Computed values

Within ωB97X-D3(BJ), the HfH(CH₃O)₃···CH₃OSiH₂SiH₃ product complex formed by gas-phase ligand exchange between Hf(CH₃O)₄ and Si₂H₆ (singlet) is found to have an entropy with respect to the infinitely separated reactants (298 K, 1 bar) of -179.2 J/(mol K), a r(O–Si) for the extra bond linking the two reactants of 2.04 Å, a MBO(O–Si) for the additional bond between reactants 1 and 2 of 0.42 and a net charge of the first reactant fragment from Hirshfeld population analysis of 0.20 e. the product complex of the gas-phase ligand exchange ZnCl2 + Zn(C2H5)2 → Zn(C2H5)Cl + Zn(C2H5)Cl (singlet) was studied in ωB97X-D3(BJ), where its entropy with respect to the infinitely separated reactants (298 K, 1 bar) equals -143.3 J/(mol K), its r(Cl–Zn) for the extra bond linking the two reactants equals 2.34 Å, its MBO(Cl–Zn) for the additional bond between reactants 1 and 2 equals 0.52 and its net charge of the first reactant fragment from Hirshfeld population analysis equals -0.03 e. Within ωB97X-D3(BJ), the complex formed between HfI₄ and HOSiH₂OSiH₂OH in the gas phase before they react to yield Hf(OSiH₂OSiH₂OH)I₃ and HI (singlet; path: proton relay through the neighboring OH; second reactant: a molecular model of a pair of neighbouring silanols; surface modeled: silica) is found to have an entropy with respect to the infinitely separated reactants (298 K, 1 bar) of -206.2 J/(mol K), a r(Hf–O) for the extra bond linking the two reactants of 2.32 Å, a MBO(Hf–O) for the additional bond between reactants 1 and 2 of 0.37 and a net charge of the first reactant fragment from Hirshfeld population analysis of -0.26 e. the product complex of the gas-phase ligand exchange MoOF4 + SiH3N(CH3)2 → MoO(N(CH3)2)F3 + SiH3F (singlet) was studied in ωB97X-D3(BJ), where its entropy with respect to the infinitely separated reactants (298 K, 1 bar) equals -153.9 J/(mol K) and its net charge of the first reactant fragment from Hirshfeld population analysis equals -0.27 e. Within ωB97X-D3(BJ), the reactant complex of the gas-phase abstraction IrCl3 + SiH3 → IrCl2 + SiH3Cl (quartet) is found to have an entropy with respect to the infinitely separated reactants (298 K, 1 bar) of -146.0 J/(mol K), a r(Ir–Si) for the extra bond linking the two reactants of 2.37 Å, a MBO(Ir–Si) for the additional bond between reactants 1 and 2 of 0.90, a net charge of the first reactant fragment from Hirshfeld population analysis of -0.12 e and an α minus β electron population on the first reactant's atoms of 3.01. the reactant-side complex (gas-phase protolysis, NbCl₅ + N₂H₄ → Nb(NH₂NH)Cl₄ + HCl) (singlet) was studied in ωB97X-D3(BJ), where its entropy with respect to the infinitely separated reactants (298 K, 1 bar) equals -148.9 J/(mol K) and its net charge of the first reactant fragment from Hirshfeld population analysis equals -0.20 e. Within ωB97X-D3(BJ), the product complex of the gas-phase protolysis Pt(acac)2 + HI → Pt(acac)I + Hacac (singlet; Hacac: acetylacetone (enol), acac: acetylacetonate) is found to have an entropy with respect to the infinitely separated reactants (298 K, 1 bar) of -124.7 J/(mol K) and a net charge of the first reactant fragment from Hirshfeld population analysis of 0.17 e. the pre-reaction complex of the gas-phase insertion AlF₃ + SiCl₂ → Al(SiCl₂F)F₂ (singlet) was studied in ωB97X-D3(BJ), where its entropy with respect to the infinitely separated reactants (298 K, 1 bar) equals -153.1 J/(mol K), its r(Al–Cl) for the extra bond linking the two reactants equals 2.20 Å, its MBO(Al–Cl) for the additional bond between reactants 1 and 2 equals 0.79 and its net charge of the first reactant fragment from Hirshfeld population analysis equals -0.13 e. the Nb(C₂H₅)Br₄···Zn(C₂H₅)Br product complex formed by gas-phase ligand exchange between NbBr₅ and Zn(C₂H₅)₂ (singlet) was studied in ωB97X-D3(BJ), where its entropy with respect to the infinitely separated reactants (298 K, 1 bar) equals -177.8 J/(mol K), its r(Nb–C) for the extra bond linking the two reactants equals 2.87 Å, its MBO(Nb–C) for the additional bond between reactants 1 and 2 equals 0.12, its r(Br–Zn) for the extra bond linking the two reactants equals 2.61 Å, its MBO(Br–Zn) for the additional bond between reactants 1 and 2 equals 0.29 and its net charge of the first reactant fragment from Hirshfeld population analysis equals -0.07 e. the reactant complex of the gas-phase abstraction Ru(EtCp)(dmpd) + OH → Ru(CH3C(CH2)CHC(CH2)CH2)(EtCp) + H2O (doublet; dmpd: 2,4-dimethylpentadienyl) was studied in ωB97X-D3(BJ), where its entropy with respect to the infinitely separated reactants (298 K, 1 bar) equals -142.9 J/(mol K), its r(Ru–O) for the extra bond linking the two reactants equals 1.94 Å, its MBO(Ru–O) for the additional bond between reactants 1 and 2 equals 0.95, its net charge of the first reactant fragment from Hirshfeld population analysis equals 0.26 e and its α minus β electron population on the first reactant's atoms equals 0.83. Within ωB97X-D3(BJ), a ligand-exchange intermediate for AlF₃(g) + AlH₃(g) → AlHF₂(g) + AlH₂F(g) (singlet, with both the old and the new bonds) is found to have an entropy with respect to the infinitely separated reactants (298 K, 1 bar) of -139.4 J/(mol K), an Al···Al separation in the additional bonding interaction between the two reactants of 2.66 Å, a Mayer bond order of the additional Al–Al bond between the two reactants of 0.21 and a net charge of the first reactant fragment from Hirshfeld population analysis of -0.10 e. a ligand-exchange intermediate for Ni(CH₂CHCH₂)₂(g) + BH₃(g) → NiH(CH₂CHCH₂)(g) + BH₂CH₂CHCH₂(g) (singlet, with both the old and the new bonds) was studied in ωB97X-D3(BJ), where its entropy with respect to the infinitely separated reactants (298 K, 1 bar) equals -146.4 J/(mol K), its r(Ni–B) for the extra bond linking the two reactants equals 2.15 Å, its MBO(Ni–B) for the additional bond between reactants 1 and 2 equals 0.34, its r(Ni–H) for the extra bond linking the two reactants equals 2.00 Å, its MBO(Ni–H) for the additional bond between reactants 1 and 2 equals 0.13 and its net charge of the first reactant fragment from Hirshfeld population analysis equals 0.25 e. Within ωB97X-D3(BJ), the entrance-channel complex of the gas-phase TiF₄ + H → TiF₃ + HF abstraction (doublet) is found to have an entropy with respect to the infinitely separated reactants (298 K, 1 bar) of -51.9 J/(mol K), a net charge of the first reactant fragment from Hirshfeld population analysis of -0.04 e and an α minus β electron population on the first reactant's atoms of 0.05. the product complex of the gas-phase reaction HfCp2Cl2 + Si(OH)(NH2)3 → Hf(OSi(NH2)3)CpCl2 + CpH (singlet; second reactant: a molecular model of a silanol on nitride; surface modeled: silicon nitride) was studied in ωB97X-D3(BJ), where its entropy with respect to the infinitely separated reactants (298 K, 1 bar) equals -179.2 J/(mol K), its r(Hf–N) for the extra bond linking the two reactants equals 2.39 Å, its MBO(Hf–N) for the additional bond between reactants 1 and 2 equals 0.48 and its net charge of the first reactant fragment from Hirshfeld population analysis equals 0.05 e. Within ωB97X-D3(BJ), an intermediate of the gas-phase ligand exchange MoF6 + Al(N(CH3)2)3 → Mo(N(CH3)2)F5 + Al(N(CH3)2)2F (singlet, with both the old and the new bonds) is found to have an entropy with respect to the infinitely separated reactants (298 K, 1 bar) of -191.9 J/(mol K) and a net charge of the first reactant fragment from Hirshfeld population analysis of -0.07 e. the reactant complex (RC) for the ligand-exchange reaction Rh(CH₂CHCH₂)₃ + AlCl₃ → Rh(CH₂CHCH₂)₂Cl + Al(CH₂CHCH₂)Cl₂ in the gas phase (singlet) was studied in ωB97X-D3(BJ), where its entropy with respect to the infinitely separated reactants (298 K, 1 bar) equals -163.2 J/(mol K) and its net charge of the first reactant fragment from Hirshfeld population analysis equals 0.40 e.